1. CN₄Sc₅ (space group I4/m): DFT (r2SCAN) cell length a 7.189 angstrom, cell length c 4.508 angstrom
2. AlTi₂Zn (space group P4/mmm), (110) slab, d_slab = 5.9 Å: hybrid DFT (HSE06) calculated band-gap energy 0.0 eV
3. La6SbAs5 (space group C2/m): vdW-DF2 mean density of states in a window of roughly ±0.4 eV centred on E_F 0.166 states/eV per atom
4. BaO₈P₂Th (space group C2/c): LC-ωPBE calculated widest gap in the density of states around E_F 13.39 eV, calculated energy separation between the highest filled and lowest empty states 13.39 eV
5. LaSiZn (space group I4₁md), (110) slab, d_slab = 6.0 Å: PET-MAD-S 1.6 (machine-learned potential) surface energy γ 1.2 J/m^2
6. CsFeF4 (space group P4/nmm): DFT (PBEsol) (remark: not the ground state) calculated widest gap in the density of states around E_F 0.280 eV
7. Sc5Hf3N8 (space group R-3m), Cl substituting for N (next to 2 Hf and 4 Sc), 1 in 16: DFT (r2SCAN) cell length a 6.425 angstrom, cell length c 15.77 angstrom, ⟨d⟩ from the doped site to its 6 NNs 2.445 angstrom, ΔV/V (per-atom volumes) 2.842 %
8. Al₂CoCuNi (space group P3m1), (112̄0) slab, d_slab = 5.9 Å: r2SCAN+rVV10 electron work function 4.7 eV
9. chromium diphosphide, (100) thin film, approximately 7 Å thick: DFT (PBEsol) mean density of states in a window of roughly ±0.2 eV centred on E_F 0.576 states/eV per atom
10. FrNa2AsS4 (space group I-42m): SCAN+rVV10 (remark: doubtful: it includes the strain energy of another functional's geometry) formation energy per atom -1.0 eV atom⁻¹
11. ZnZr₅ (space group P4/mmm), (110) slab, d_slab = 4.5 Å: HSEsol calculated band-gap energy 0.0 eV
12. Ti2GeO6 (space group P42/mnm): HSEsol calculated widest gap in the density of states around E_F 2.974 eV, calculated energy separation between the highest filled and lowest empty states 2.974 eV
13. I₄K₂NaTl (space group P2/m), neutral vacancy on the K sublattice (VK) (site 2 of 2), 32-atom supercell, referenced to the pure elements: DFT (r2SCAN) formation energy E_f 4.1 eV
14. IrAu8 (space group I4/mmm), (110) surface, 18.2 Å film: DFT (r2SCAN) calculated band-gap energy 0.0 eV
15. Ti3Fe8Pt (space group P3m1), neutral Ti-on-Fe antisite (site 2 of 4), 36-atom cell, from the pure elements: DFT (r2SCAN) (remark: doubtful) formation energy E_f -0.2 eV
16. Cl₄KOOs (space group C2/m), two-dimensional structure, 1-layer slab: DFT (r2SCAN) (remark: doubtful) total magnetic moment per atom 0.1 μ_B/atom
17. Co₂CuSn₄ (space group R3̄m): SevenNet-0 (machine-learned potential) formation energy per atom 0.0 eV atom⁻¹
18. CZTS (space group Pmn2₁), Bi at the S position (BiS) (site 3 of 3), 1 out of 16: SOGGA (remark: doubtful: it includes the strain energy of another functional's geometry) ΔE_sub 2.5 eV
19. FeLiO₃ (space group P1): DFT (r2SCAN) (remark: not the ground state) cell length a 4.774 angstrom, lattice parameter b 4.787 angstrom, cell length c 5.094 angstrom
20. Ga₁₂Mg (space group Im3̄): vdW-DF3-opt2 mean density of states in a window of roughly ±0.4 eV centred on E_F 0.405 states/eV per atom
21. CuNiRu₂ (space group P4/mmm), (110) slab, d_slab = 7.2 Å: vdW-DF3-opt2 mean density of states in a window of roughly ±0.2 eV centred on E_F 1.703 states/eV per atom
22. InO₂Ti₄Zn (space group P6̄m2), neutral vacancy on the Ti sublattice (VTi) (site 2 of 2), 32-atom supercell, referenced to the pure elements: hybrid DFT (HSE06) (remark: doubtful: it includes the strain energy of another functional's geometry) formation energy E_f 1.0 eV
23. BiCu₂O₄ (space group C2/c), Sn at the Bi position (SnBi), 1 out of 4: HISS total magnetic moment per cell 6.999 μ_B, highest spin moment of any atom 0.752 μ_B
24. TaSn3S8 (space group P2/m), neutral Cu interstitial, 24-atom cell, from the pure elements: r2SCAN+D3(BJ) formation energy E_f -0.2 eV
25. magnetite (iron(II,III) oxide) (space group Fd3̄m), Pb at the Fe position (PbFe) (4-fold site), Pb doping level: 4.17%: OFR2 mean density of states in a window of roughly ±0.4 eV centred on E_F 0.724 states/eV per atom, near-E_F spin polarization -55.84 %, total magnetic moment per cell 107.4 μ_B, highest spin moment of any atom 3.944 μ_B
26. AgPt₄ (space group I4/m), (110) slab, d_slab = 13.3 Å: DFT (r2SCAN) surface energy γ 2.3 J/m^2
27. InSc₃Zn₂ (space group P4/mmm), (101) slab, d_slab = 9.5 Å: DFT-LDA electron work function 3.8 eV
28. LiNaO₂Zn (space group C2/m), (100) slab, d_slab = 21.1 Å: DFT (r2SCAN) ionization potential (IP) 4.2 eV
29. tantalum tetratelluride (space group P4/mcc), vanadium at the Ta position, 1 out of 8: DFT (PBEsol) (remark: doubtful: the moment doesn't fit the electron count, so bands are partly filled on this k-mesh) total magnetic moment per cell 1.418 μ_B, highest spin moment of any atom 1.180 μ_B
30. MgPd₄Y₃ (space group P4/mmm), neutral antisite Y on the Mg sublattice (YMg), cell size N_atoms = 32: DFT (PBEsol) mean density of states in a window of roughly ±0.4 eV centred on E_F 0.534 states/eV per atom
31. RbC2N2I3 (space group Pmmn), Se substituting for I (1-fold site), 1 in 12: r2SCAN+rVV10 (remark: doubtful: it includes the strain energy of another functional's geometry) ΔE_sub 1.1 eV
32. Ag₃Pt (space group R3̄m), (112̄0) slab, d_slab = 8.4 Å: DFT (PBEsol) (remark: doubtful) mean density of states in a window of roughly ±0.2 eV centred on E_F 0.410 states/eV per atom